GGA-PBEsol gives RbAg$_{2}$F$_{3}$ [Immm] an E$_{f}$ of -1.45 eV atom⁻¹.
MS0 predicts that SrZrAu2 [P4/mmm] has an E$_{f}$ of -0.67 eV atom⁻¹.
GGA-PBEsol gives PrYO$_{2}$ [R$\bar{3}$m] an E$_{f}$ of -2.84 eV atom⁻¹.
BEEF-vdW predicts that BaSrPd2Al4 [Amm2] has an E$_{f}$ of -0.56 eV atom⁻¹.
r²SCAN+D3(BJ) gives Rb$_{2}$Sc$_{2}$F$_{4}$BrCl$_{3}$ [I4mm] an E$_{f}$ of -3.22 eV atom⁻¹.
HSE predicts that AuCu$_{2}$In [P4/mmm] (remark: doubtful: it includes the strain energy of another functional's geometry) has an E$_{f}$ of -0.11 eV atom⁻¹.
HSE gives KTlCu$_{2}$Br$_{2}$Cl$_{2}$ [C2] an E$_{f}$ of -1.05 eV atom⁻¹.
vdW-DF-cx gives PtNiSe$_{4}$ [P2/m] an E$_{f}$ of -0.34 eV atom⁻¹.
GGA-PBEsol predicts that Ti$_{2}$MoAu [Ama2] has an E$_{f}$ of -0.30 eV atom⁻¹.
OFR2 gives LaPt$_{3}$P [P4mm] an E$_{f}$ of -1.07 eV atom⁻¹.
AM05 predicts that AuMgBi [R$\bar{3}$m] (remark: doubtful: it includes the strain energy of another functional's geometry) has an E$_{f}$ of -0.27 eV atom⁻¹.
BEEF-vdW gives D019 WIr3 [P63/mmc] an E$_{f}$ of -0.34 eV atom⁻¹.